{"compound": "monoclinic hafnium dioxide", "space_group": "P2_1/c, monoclinic", "system": "Rh-for-Hf substitution, charge 0, spin 1/2, about C1 symmetry, nucleus: O with 1 Rh at 1.91 Å and 2 Hf at 2.09 to 2.16 Å, 1.91 Å from the atom with the most spin", "method": "hybrid DFT (HSE06)", "net p spin on the atom (in its PAW sphere) [electrons]": 0.076}
{"compound": "α-aluminium oxide", "space_group": "R-3c, rhombohedral", "system": "C-for-O substitution adjacent to a La-for-Al substitution, charge -1, spin 1/2, about C1 symmetry, nucleus: O with 3 Al at 1.80 to 1.93 Å and 1 La at 2.19 Å, 4.26 Å from the atom with the most spin", "method": "hybrid DFT (HSE06)", "net p spin on the atom (in its PAW sphere) [electrons]": 0.011}
{"compound": "monoclinic zirconium oxide", "system": "C-for-O substitution adjacent to a Sc-for-Zr substitution, charge +1, spin 1, on the O site with 3 Zr at a mean 2.09 Å, about C1 symmetry, nucleus: O with 4 Zr at 2.12 to 2.33 Å, 2.59 Å from the atom with the most spin", "method": "hybrid DFT (HSE06)", "net p spin on the atom (in its PAW sphere) [electrons]": 0.023}